DFT results

The (10-10) surface plane of Ru3Ir in #194 (d_slab = 9.3 Å) was studied in r²SCAN, where its E_vac − E_F equals 5.05 eV.

Within GGA-PBEsol, the (100) surface of La3Zn2Ga in Cmmm (10.5 Å film) is found to have an E_vac − E_F of 2.94 eV.

Within HSE, the (1 0 0) surface plane of Pd3Sn in #139 (d_slab = 8.1 Å) is found to have an E_vac − E_F of 4.54 eV.

The (1 0 0) surface plane of LaPdGa2Si in #44 (d_slab = 8.4 Å) was studied in HSE, where its E_vac − E_F equals 4.03 eV.

Within r2SCAN+D3(BJ), a sheet of V2Sn2S5Se3 in #8 (2-layer-thick film) is found to have an E_vac − E_F of 5.95 eV.

Within HSE, a (0001) film of NbAu4 (about 12 Å thick ({111} on the underlying cubic axes), with Hg for the outermost Au) is found to have an E_vac − E_F of 4.28 eV.

The (1 1 0) surface plane of Y8FeGa2 in #12 (d_slab = 4.8 Å) was studied in HSE, where its E_vac − E_F equals 2.90 eV.

The (1 0 1) surface plane of Ni4CuAl5 in #123 (d_slab = 8.5 Å) was studied in HSE12, where its E_vac − E_F equals 4.39 eV.

The (0001) surface plane of Pt3Zn2 in #166 (d_slab = 10.6 Å) was studied in r²SCAN, where its E_vac − E_F equals 5.07 eV.

Within r²SCAN, a (001) film of Y5Ir2 (roughly 7 Å in thickness, outermost Ir sites occupied by Ru) is found to have an E_vac − E_F of 3.18 eV.

Within MVS, the (100) surface of RhPt8Pd2 in C2/m (20.3 Å film) is found to have an E_vac − E_F of 4.84 eV.

The (0001) surface plane of Au2Sn3 in #194 (d_slab = 6.6 Å) was studied in HSE, where its E_vac − E_F equals 4.01 eV.

Within r²SCAN, the (100) surface of NiAgZn4 in C2/m (8.6 Å film) is found to have an E_vac − E_F of 3.69 eV.

I on the Se site (I_Se) (next to 1 Nb and 2 Zr) in a sheet of Zr2NbSe6 (1 out of 18) was studied in rev-vdW-DF2 (remark: doubtful), where its E_vac − E_F equals 5.06 eV.

The (1 0 1) surface plane of Ti4Ru5Ge in #123 (d_slab = 9.0 Å) was studied in HISS, where its E_vac − E_F equals 3.54 eV.

Within GGA-PBEsol, the (1 1 0) surface plane of Zr2Ni2GaSb in #122 (d_slab = 8.4 Å) is found to have an E_vac − E_F of 3.93 eV.

The (0001) surface plane of hcp tin (d_slab = 16.0 Å) was studied in HSE12, where its E_vac − E_F equals 4.32 eV. As measured, Sn (β, I41/amd) has a work function of 4.5 eV (outgassed surface, photoelectric threshold).

The (101) surface of RhPdBi4 in P4/mmm (11.6 Å film) was studied in HSE12s, where its E_vac − E_F equals 4.24 eV.

The (101) surface of Cr2Fe5 in I4/mmm (8.4 Å film) was studied in v2-sregTM (remark: doubtful), where its E_vac − E_F equals 4.02 eV.

The (1 0 0) surface plane of ZrAsS in #71 (d_slab = 7.2 Å) was studied in r²SCAN, where its E_vac − E_F equals 4.27 eV.

A sheet of MoReSe4 in #59 (2-layer-thick film) was studied in rVV10, where its E_vac − E_F equals 4.41 eV.

The (1 0 1) surface plane of Hf5SnSb2 in #140 (d_slab = 12.5 Å) was studied in GGA-PBEsol, where its E_vac − E_F equals 3.98 eV.

Within WC, the (0 1 0) surface plane of CaNi2P4 in #70 (d_slab = 9.2 Å) is found to have an E_vac − E_F of 3.77 eV.

Within r²SCAN, the (10-10) surface plane of MoVC2 in #164 (d_slab = 7.4 Å) is found to have an E_vac − E_F of 4.58 eV.

The (1 1 0) surface plane of WPd2Ag in #123 (d_slab = 7.9 Å) was studied in HSE12s, where its E_vac − E_F equals 4.33 eV.

Within HSE, the (10-10) surface plane of Sc2InN in #194 (d_slab = 8.4 Å) is found to have an E_vac − E_F of 3.48 eV.

The (1 0 0) surface plane of AgCu4Al2 in #139 (d_slab = 4.5 Å) was studied in GGA-PBEsol, where its E_vac − E_F equals 4.30 eV.

The (0 0 1) surface plane of CuPSe in #62 (d_slab = 5.4 Å) was studied in HISS, where its E_vac − E_F equals 5.15 eV.

The (11-20) surface plane of Mg4Pd3Au in #166 (d_slab = 9.0 Å) was studied in GGA-PBEsol, where its E_vac − E_F equals 4.14 eV.

The (110) surface of LaScZn2 in P4/mmm (7.3 Å film) was studied in r²SCAN, where its E_vac − E_F equals 3.35 eV.

Within r²SCAN, the (1 1 0) surface plane of Mn3Pt2Ni5 in #47 (d_slab = 4.2 Å) is found to have an E_vac − E_F of 4.75 eV.

A (0001) film of IrZn2Ge (about 8 Å thick (on the ordered crystal's own axes), with Hg for the outermost Zn) was studied in TASK, where its E_vac − E_F equals 5.21 eV.